Simulation summary

cesium lead bismuth bromide CsPbBiBr₆ (P312); LDA (remark: doubtful: it relaxed to a cell whose proportions differ from the given one's by over 8%); arithmetic mean of the Voigt and Reuss shear moduli 2.91 GPa; Young's modulus (Voigt–Reuss–Hill average) 8.18 GPa; elastic stiffness coefficient c11 24.24 GPa; elastic stiffness coefficient c12 19.01 GPa; elastic stiffness coefficient c13 10.37 GPa
intermetallic HfAuAl (P6₃/mmc); SevenNet-l3i5 (machine-learned potential); wavenumber of the lowest-lying optical phonon at the Brillouin zone centre (negative if imaginary) -59.87 1/cm
lanthanum titanium niobium germanide La₂TiNbGe₂ (P-4m2); PBEsol; formation enthalpy -0.61 eV per atom
BaSrCaFeO5 (Imm2); PBEsol; mean density of states in a window of roughly ±0.4 eV centred on E_F 0.330 states/eV per atom; near-E_F spin polarization -83.53 %